Simulation summary

| Crystal | Symmetry | System | Functional | Result |
|---|---|---|---|---|
| Hf3AlC2 | P63/mmc, No. 194 | cell parameters taken from Ti3AlC2 | MACE-MPA-0 (machine-learned potential) | G_H 158.8 GPa; modulus of elasticity (Hill average) 411.1 GPa; single-crystal elastic constant C11 521.6 GPa; single-crystal elastic constant C12 228.0 GPa; single-crystal elastic constant C13 245.4 GPa; single-crystal elastic constant C33 516.6 GPa |
| NaLiNb2O6 | R3, No. 146 | under uniaxial strain of +3% in the [0001] direction, other dimensions fixed | DFT (PBE) | average distance from each atom to its closest neighbor 1.955 Å; shortest O–neighbor distance in the first coordination shell 1.879 Å; longest O bond length in the first coordination shell 1.881 Å |
| Co3PtSi8 | C2/m, No. 12 | - | PET-OMat-S (machine-learned potential) | bulk modulus 159 GPa |
| MgCd2Mn3Te6 | P4/mmm, No. 123 | 3 GPa | DFT (PBEsol) | electronic density of states near the Fermi level (within about 0.4 eV) 0.407 states/eV per atom; spin polarization ratio near the Fermi energy -12.65 %; highest spin magnetic moment among all atomic sites 4.014 μB |
| InGa2As3 | P3m1, No. 156 | - | DFT-LDA | ΔE_f -0.26 eV per atom |
| NaLiS2 | P63/mmc, No. 194 | biaxially strained by -3% in the (0001) plane | DFT (PBEsol) | direction-averaged hole mass m_h (harmonic mean) 0.648 m0; E_strained − E_unstrained 9.052 meV per atom; mean in-plane stress (negative in compression) -2.555 GPa |
| Cu4In3AlO8 | P2/m, No. 10 | uniaxial strain ∥ [001]: -1% | PET-OMAD-S (machine-learned potential) | E_strained − E_unstrained 0.898 meV per atom; applied uniaxial stress (σ > 0 for tension) -2.279 GPa |
| WC-type molybdenum phosphide | - | +2.25% shear deformation between [1-100] and [11-20] | CHGNet 0.3.0 (machine-learned potential) | lowest Γ-point phonon frequency excluding acoustic modes (imaginary reported as negative) 255.5 cm^-1 |